{"formula": "alpha-V₂Cu₂O₇ (110)", "xc": "r2SCAN", "r²SCAN ΔE_ads(O) [eV]": 3.28, "r²SCAN ΔE_ads(Cl) [eV]": 0.43, "E_ads(O) − E_ads(Cl) (r2SCAN) [eV]": 2.85}
{"formula": "TiGeSi", "sg": "Cmcm", "case": "(131) surface, slab: large", "xc": "r2SCAN", "r²SCAN ΔE_ads(O) [eV]": -1.23}